amorphous Ga-Zn oxide (Ga:Zn = 2:1), Zn atom (bonded to 4 O at 1.88 to 2.22 Å), defect-free, quenched sample 7 by DFT (r2SCAN) (remark: such values missed their lab check; a learned potential made the glass) → quadrupole coupling C_Q of ⁶⁷Zn -30.5 MHz, field-gradient asymmetry η 0.39
amorphous In-Zn oxide (In:Zn = 2:1), Zn atom (bonded to 4 O at 1.91 to 2.05 Å), defect-free, quenched sample 7 by DFT (r2SCAN) (remark: such values missed their lab check; a learned potential made the glass) → quadrupole coupling C_Q of ⁶⁷Zn -13.5 MHz, field-gradient asymmetry η 0.66
reaction 5 Ti(CH3)2Cp2(g) + 13 SiH3N(CH3)2(g) → Ti5Si3(s) + 10 cyclo[CH(SiH3)CHCHCHCH](g) + 13 CH3NCH2(g) + 5 C2H4(g) + 16 H2(g) by optB88-vdW//rev-vdW-DF2 (remark: this method missed its lab check, putting depositions too far uphill) → electronic reaction energy 27.67 eV, reaction free energy with each gas at 1 bar (200 °C) 6.79 eV, reaction free energy with each gas at 1 bar (300 °C) 3.19 eV, reaction free energy with each gas at 1 bar (400 °C) -0.43 eV
4H-SiC, Mg_Si–Va_Si complex, hk configuration on Si sites, total magnetic moment 2 μ_B for q = -2 and 3 μ_B for q = -3 by DFT (r2SCAN) (remark: the same atoms are lower as another defect; the spin is unsure; may be a broken-symmetry spin state; the pair isn't bound at some charges; such barriers missed their lab check, and real ones can be far lower) → classical capture barrier from the configuration-coordinate curves (electron capture at charge -2) 0.41 eV, Marcus capture barrier (electron capture at charge -2) 0.44 eV
tetragonal CuAl2 (space group No. 140), cleavage fracture on (001) planes, C16 structure, cleaved between planes 1.20 Å apart, Cu-terminated on one side and Al-terminated on the other by DFT (r2SCAN) → rigid separation energy (at a rigid opening of 1.05 Å) 1.600 J/m², rigid separation energy (at a rigid opening of 1.4 Å) 2.055 J/m², rigid separation energy (at a rigid opening of 1.9 Å) 2.533 J/m², rigid separation energy (at a rigid opening of 2.6 Å) 2.900 J/m², rigid separation energy (at a rigid opening of 3.6 Å) 3.107 J/m², rigid separation energy (rigidly separated, far apart) 3.188 J/m²
clean monoclinic HfO2(001) surface, surface Hf atom (bonded to 5 O, and to Cl of the adsorbate; 0.9 Å below the adsorbate-free surface's top heavy atom) beside intact adsorbed Si2Cl6, coverage = 0.95/nm2 by HSE06 ΔSCF on r2SCAN+rVV10 geometries (remark: its lab check passed, but had no case like this; the surface is metastable, as it has a lower form; at best metastable, as a reacted form is lower; less sure for a transition metal in a compound) → core-level Hf 4f7/2 binding-energy shift (relative to the substrate's own line) 0.18 eV
Ge(100)-(2×1) with every dimer capped by one OH and one H, the OH groups aligned on one side of the row, O atom (in O2; bonded to O, and to Ge of the surface; one of 2 alike) of reacted O2 (inserted into a surface Ge-Ge bond), coverage = 0.78/nm2 by r2SCAN ΔSCF on r2SCAN+rVV10 geometries (remark: other products may be lower; less sure, as electrons probably drifted into a level that the hole pulls down) → core-level O 1s binding energy (from the vacuum level of the adsorbate-free surface, calibrated to one measured line) 536.01 eV
amorphous oxide of In and Ga in the atomic ratio 2:1, O atom (neighbours In at 2.06 Å (which has 5 O), In at 2.15 Å (6 O), In at 2.20 Å (6 O), In at 2.36 Å (6 O)), pristine structure from quench run 3 by LAK ΔSCF on r2SCAN geometries (remark: not checked against measurements; a learned potential made the glass) → core-level O 1s binding-energy shift (relative to its element's mean in the defect-free film) 0.27 eV
GaN, Ge_Ga–Li_Ga complex, charge +1, spin 1, about C1 symmetry, nucleus: Ga with 4 N at 1.93 to 1.95 Å, 1.95 Å from the atom with the most spin by hybrid DFT (HSE06) (remark: the isotropic part lacks core polarization) → isotropic ⁶⁹Ga hyperfine coupling a -50.3 MHz, axial ⁶⁹Ga hyperfine coupling b (A∥ = a + 2b) -0.65 MHz
Ti3SiC2 (space group P63/mmc), K migration by the vacancy mechanism, on Si's site, paired with a vacancy of Si by PBEsol on r2SCAN geometries (remark: the same calculation in r2SCAN missed its lab check) → activation energy of diffusion at a fixed vacancy concentration 0.97 eV
α-cristobalite SiO2(101) surface with 4.9 single silanol groups per nm², band of the rock of CH2 bonded to C and N (mixed with the torsion of OH bonded to Si; C-C stretch of CH2 bonded to two C; the 2nd highest in wavenumber of 4 such; one mode per cell) at the reacting site after the step O-H* + SiMe3(NC4H8) → O-SiMe2(NC4H8)* + CH4, 1.6 nm² per periodic cell by r2SCAN+rVV10 (remark: not checked against measurements; the product may have lower forms) → infrared intensity (per cell, field normal to the surface) 0.1 km/mol
uncoated hexagonal La2O3 (0001), ordered monolayer of the thiol C12H26S (R-SH → RS* + H*, R = dodecyl, H* on a surface anion), grafting density 3.74 molecules/nm², 2 per simulation cell by rev-vdW-DF2 (remark: includes a rearrangement of the surface) → number of gauche bonds in the tails 0 per cell, mean number of bonds to the surface 3 per molecule, mean bond length from the molecule's S to the surface's La 3.10 Å